Computed values

[HSE06 on r2SCAN geometries] amorphous In-Ga oxide (In:Ga = 1:2), O atom (bonded to 1 In and 2 Ga at 1.85 to 2.10 Å) (the lower in coupling of 2 such), defect-free, quenched sample 8 (remark: such values missed their lab check; a learned potential made the glass): ¹⁷O QCC (C_Q) = 4.75 MHz
[HSE06 on r2SCAN geometries] a-InGaZnO (In:Ga:Zn = 3:2:1), O atom (bonded to 2 In and 2 Ga at 1.86 to 2.37 Å), defect-free, quenched sample 8 (remark: such values missed their lab check; a learned potential made the glass; the sign means little, as η is near 1): ¹⁷O QCC (C_Q) = 3.15 MHz
[HSE06 on r2SCAN geometries] amorphous Ga-Zn-O with Ga:Zn = 2:1, O atom (bonded to 2 Ga and 2 Zn at 1.85 to 2.27 Å), defect-free, quenched sample 5 (remark: such values missed their lab check; a learned potential made the glass): ¹⁷O QCC (C_Q) = -3.42 MHz
[LAK on r2SCAN geometries] a-InGaZnO (In:Ga:Zn = 1:4:1), O atom (bonded to 3 Ga; 3.10 Å from the defect) (the lower in coupling of 2 such) at interstitial H (charge -1; as H on metal; nearest metals Ga at 1.7 Å, Ga at 1.8 Å, Ga at 2.6 Å, Zn at 2.7 Å and In at 3.1 Å) (remark: such values missed their lab check; a learned potential made the glass; usually not the lowest form at this charge): ¹⁷O QCC (C_Q) = 5.31 MHz
[LAK on r2SCAN geometries] underdense amorphous InGaZnO₄ of density 5.53 g/cm³, O atom (bonded to 1 In, 1 Ga and 2 Zn; 3.98 Å from the defect) at interstitial H (charge +1; as a hydroxyl; nearest metals Ga at 2.3 Å, Zn at 2.4 Å, Zn at 2.5 Å, Zn at 2.5 Å and Ga at 2.9 Å) (remark: such values missed their lab check; a learned potential made the glass): ¹⁷O QCC (C_Q) = 2.27 MHz
[HSE06 on r2SCAN geometries] amorphous Ga-Zn-O with Ga:Zn = 5:1, O atom (bonded to 2 Ga and 2 Zn at 1.89 to 2.04 Å), defect-free, quenched sample 7 (remark: such values missed their lab check; a learned potential made the glass): ¹⁷O QCC (C_Q) = 3.13 MHz
[HSE06 on r2SCAN geometries] amorphous In-Ga-O with In:Ga = 2:1, O atom (bonded to 4 In; 3.77 Å from the defect) (the lower in coupling of 2 such) at an O vacancy with one H 4.3 Å away (charge -1; as H on metal; the missing O was bonded to 2 In and 1 Ga; the metals nearest to the vacant site are In at 1.8 Å, In at 2.0 Å, In at 2.2 Å, In at 2.3 Å and In at 3.8 Å) (remark: such values missed their lab check; a learned potential made the glass; it may ionize in a larger cell; metals trap two of the electrons, and in HSE06 such forms are almost never as stable as charge +1): ¹⁷O QCC (C_Q) = -2.31 MHz
[r2SCAN meta-GGA] a-InGaZnO (In:Ga:Zn = 4:1:1), O atom (bonded to 2 In and 2 Ga; 2.45 Å from the defect) at an O vacancy with one H 4.1 Å away (charge -1; as H on metal; the missing O was bonded to 3 In and 1 Ga; the metals nearest to the vacant site are In at 1.6 Å, In at 1.7 Å, In at 2.5 Å, In at 3.3 Å and In at 3.4 Å) (remark: such values missed their lab check; a learned potential made the glass; it may ionize in a larger cell; metals trap two of the electrons, and in HSE06 such forms are almost never as stable as charge +1): ¹⁷O QCC (C_Q) = -2.20 MHz, EFG asymmetry parameter η = 0.37